DFT results

Formula	Case	Theory	Remark	Result
fluorinated rutile SnO2(110), with 4.7 terminal F and 4.7 bridging F per nm²	surface Sn atom (bonded to F and 5 O; 1.9 Å below the surface's top heavy atom; one of 6 alike)	PBEsol ΔSCF on r2SCAN+rVV10 geometries	its lab check passed, but had no case like this	Sn 3d5/2 CLS relative to the substrate component -0.09 eV
bare Si(100), with buckled dimers (p(2×2))	Sn atom (in Cl2Sn; bonded to 2 Cl, and to Si of the surface) of reacted SnCl4 (split into Cl2Sn (on Si) and 2 × Cl (on Si)), coverage 0.85 per nm²	r2SCAN ΔSCF on r2SCAN+rVV10 geometries	not checked against measurements; other products may be lower; less sure, as electrons probably drifted into a level that the hole pulls down	Sn 3d5/2 binding energy shift relative to Sn bonded to 4 Cl in gas-phase SnCl4 -3.19 eV; Sn 3d5/2 final-state shift (screening part only) vs. Sn bonded to 4 Cl in SnCl4(g) -2.54 eV
OH-terminated α-cristobalite SiO2(101) bearing 4.9 single Si–OH groups per square nanometer	Sn atom (bonded to 4 O, and to 2 O of the surface) of intact adsorbed Sn(OMe)4, surface concentration Γ = 0.61 nm⁻²	r2SCAN ΔSCF on r2SCAN+rVV10 geometries	not checked against measurements	core-level Sn 3d5/2 binding-energy shift (relative to Sn bonded to 4 O in gaseous Sn(OMe)4) -0.20 eV; initial-state part of the Sn 3d5/2 shift (relative to Sn bonded to 4 O in gaseous Sn(OMe)4) 0.51 eV; final-state (screening) part of the Sn 3d5/2 shift (relative to Sn bonded to 4 O in gaseous Sn(OMe)4) -0.71 eV
clean Ru(0001)	Sn atom (in C6H18N3Sn; bonded to 3 N, and to Ru of the surface) of reacted Sn(NMe2)4 (split into C6H18N3Sn (on Ru) and C2H6N (on Ru)), surface concentration Γ = 0.99 nm⁻²	r2SCAN ΔSCF on r2SCAN+rVV10 geometries	not checked against measurements; other products may be lower	core-level Sn 3d5/2 binding-energy shift (relative to Sn bonded to 4 N in gaseous Sn(NMe2)4, after adding the adsorbate-free surface's work function) -0.80 eV; initial-state part of the Sn 3d5/2 shift (relative to Sn bonded to 4 N in gaseous Sn(NMe2)4, after adding the adsorbate-free surface's work function) 1.49 eV; final-state (screening) part of the Sn 3d5/2 shift (relative to Sn bonded to 4 N in gaseous Sn(NMe2)4, after adding the adsorbate-free surface's work function) -2.29 eV